First-principles data

## electron-attachment-induced CO loss from gas-phase Fe(CO)4(N2) giving Fe(CO)3(N2)⁻
ωB97M-V//ωB97X-D3(BJ) results
remark: not checked against measurements; the double hybrid and the other functionals disagree
thermochemical threshold Eth(0 K): -0.42 eV

## gas-phase dissociative ionization e⁻ + Hf(OMe)4(OMe2) → Hf(OMe)4 + Me2O⁺ + 2 e⁻
PBE0-D3(BJ)//ωB97X-D3(BJ) results
remark: not checked against measurements
thermochemical threshold Eth(0 K): 9.98 eV

## gas-phase dissociative electron attachment e⁻ + PCl2(NEt2) → PCl2⁻ + NEt2
CCSD(T)//ωB97X-D3(BJ) results
remark: not checked against measurements
thermochemical threshold Eth(0 K): 1.52 eV

## gas-phase ion-pair formation e⁻ + Zr(OMe)4(SMe2) → Zr(OMe)4⁻ + Me2S⁺ + e⁻
B2GP-PLYP-D3(BJ)//ωB97X-D3(BJ) results
remark: not checked against measurements
thermochemical threshold Eth(0 K): 9.59 eV